[vdW-DF2] (110) Sc5IrNi4 surface [P4/mmm, tetragonal], film thickness 8.8 Å (remark: doubtful: it includes the strain energy of another functional's geometry): specific surface energy = 1.2 J m⁻²
[PET-OMAD-S (machine-learned potential)] Hg2Zn3Se2Te3 [R3m], (11-20) surface, 8.6 Å film: specific surface energy = 0.3 J m⁻²
[optB88-vdW] (010) Y2PdGe surface [P21/m, monoclinic], film thickness 12.8 Å (remark: doubtful: it includes the strain energy of another functional's geometry): specific surface energy = 1.4 J m⁻²
[r²SCAN+SOC] Ta5Ru6Pt [Immm], (010) surface, 10.2 Å film (remark: doubtful: it includes the strain energy of another functional's geometry): specific surface energy = 2.6 J m⁻²
[r²SCAN+SOC] Au2Sb [P63/mmc], (11-20) surface, 6.2 Å film (remark: doubtful: it includes the strain energy of another functional's geometry): specific surface energy = 0.8 J m⁻²
[DFT (PBEsol)] (11-20) Mg4PtPdGe2 surface [P-6m2, hexagonal], film thickness 8.8 Å: specific surface energy = 1.0 J m⁻²
[r²SCAN+D3(BJ)] SrRhF6 [R-3m], (11-20) surface, 10.8 Å film: specific surface energy = 0.3 J m⁻²
[hybrid DFT (HSE06)] (11-20) AlSnS2 surface [R-3m, rhombohedral], film thickness 5.2 Å (remark: doubtful: it includes the strain energy of another functional's geometry): specific surface energy = 0.6 J m⁻²
[MACE-MPA-0 (machine-learned potential)] (10-10) Y3Ag3Si2Ge surface [P-62m, hexagonal], film thickness 18.1 Å: specific surface energy = 1.4 J m⁻²
[DFT-LDA] (010) LiSeAsS surface [Cm, monoclinic], film thickness 13.2 Å (remark: doubtful: it includes the strain energy of another functional's geometry): specific surface energy = 0.3 J m⁻²
[DFT-LDA] (010) Sr5SnSe6 surface [C2/m, monoclinic], film thickness 6.5 Å (remark: doubtful: it includes the strain energy of another functional's geometry): specific surface energy = 1.0 J m⁻²
[hybrid DFT (HSE06)] CsClF [I4/mmm], (110) surface, 9.0 Å film: specific surface energy = 0.1 J m⁻²
[DFT (r2SCAN)] (110) Hf2TaRu surface [P4/mmm, tetragonal], film thickness 6.8 Å: specific surface energy = 2.2 J m⁻²
[hybrid DFT (HSE06)] (11-20) Mg2RhSi surface [P63/mmc, hexagonal], film thickness 10.4 Å (remark: doubtful: it includes the strain energy of another functional's geometry): specific surface energy = 1.4 J m⁻²
[vdW-DF2] (100) VMoN surface [P4/nmm, tetragonal], film thickness 4.3 Å (remark: doubtful: it includes the strain energy of another functional's geometry): specific surface energy = 2.3 J m⁻²
[HISS+SOC] (010) molybdenum hemicarbide surface [Pnnm, orthorhombic], film thickness 10.4 Å (remark: doubtful: it includes the strain energy of another functional's geometry): specific surface energy = 3.4 J m⁻²
[DFT (PBEsol)] Zr2Ga [P63/mmc], (10-10) surface, 4.2 Å film: specific surface energy = 2.0 J m⁻²
[DFT (PBEsol)] IrPt3 [P4/nmm], (100) surface, 8.2 Å film: specific surface energy = 2.6 J m⁻²
[DFT (r2SCAN)] CoPt8 [I4/mmm], (100) surface, 4.1 Å film: specific surface energy = 2.2 J m⁻²
[DFT-LDA] (100) ZrCuGeAs surface [P4/nmm, tetragonal], film thickness 9.2 Å (remark: doubtful: it includes the strain energy of another functional's geometry): specific surface energy = 1.8 J m⁻²
[LDA (VWN)] Mg2C [Fm-3m], (111) surface, 9.4 Å film (remark: doubtful: it includes the strain energy of another functional's geometry): specific surface energy = 1.1 J m⁻²
[r²SCAN+SOC] (100) In2BSb3 surface [I-4m2, tetragonal], film thickness 8.5 Å (remark: doubtful: it includes the strain energy of another functional's geometry): specific surface energy = 0.4 J m⁻²
[HISS] (10-10) Hf3IrAu2Al3 surface [P-62m, hexagonal], film thickness 17.3 Å (remark: doubtful: it includes the strain energy of another functional's geometry): specific surface energy = 2.1 J m⁻²
[DFT (r2SCAN)] (100) LaIrRhSb2 surface [P4/nmm, tetragonal], film thickness 6.8 Å: specific surface energy = 1.0 J m⁻²
[DFT (r2SCAN)] HfSeTe [F-43m], (100) surface, 9.7 Å film (remark: doubtful: the cell's symmetry or starting geometry may have kept it from a lower structure): specific surface energy = 0.7 J m⁻²
[DFT-LDA] (11-20) MgPbSnS3 surface [P3m1, trigonal], film thickness 5.9 Å (remark: doubtful: it includes the strain energy of another functional's geometry): specific surface energy = 0.7 J m⁻²
[SevenNet-0 (machine-learned potential)] (11-20) BaRh2In surface [R-3m, rhombohedral], film thickness 9.2 Å: specific surface energy = 0.9 J m⁻²
[DFT (PBEsol)] Y2Ni2Ga [Immm], (010) surface, 13.2 Å film: specific surface energy = 1.5 J m⁻²
[TM] HfRuSb [F-43m], (110) surface, 4.4 Å film (remark: doubtful: it includes the strain energy of another functional's geometry): specific surface energy = 1.8 J m⁻²
[r²SCAN+SOC] MgPt5Ag2 [I4/mmm], (100) surface, 3.9 Å film (remark: doubtful: it includes the strain energy of another functional's geometry): specific surface energy = 1.8 J m⁻²
[PET-OMat-S (machine-learned potential)] Ta8Pt [I4/mmm], (100) surface, 9.6 Å film: specific surface energy = 3.0 J m⁻²
[vdW-DF3-opt2] (010) Y6SbTe3S2 surface [C2/m, monoclinic], film thickness 18.5 Å (remark: doubtful: it includes the strain energy of another functional's geometry): specific surface energy = 1.1 J m⁻²